Computed values

- Zn5Si2O8(O2) [C2221]: LAK theoretical Eg (LAK) 2.40 eV